Simulation summary

1. B3PN2, 2D sheet: DFT-LDA electron affinity 2.9 eV
2. chalcopyrite copper gallium diselenide(110) surface (space group #122), 3.9 Å slab: DFT (PBE) electron affinity 3.7 eV; vs measured: CuGaSe2 (I-42d): electron affinity = 4 eV
3. SnPtS2Se2 (space group #6), 2D sheet, 1-layer: PBE+D3(BJ) (remark: doubtful) electron affinity 4.5 eV
4. gallium antimonide(110) surface, 17.6 Å slab: DFT (PBE) electron affinity 4.1 eV; vs measured: electron affinity = 4.06 eV (single crystal, (110) face, photoelectric threshold minus gap)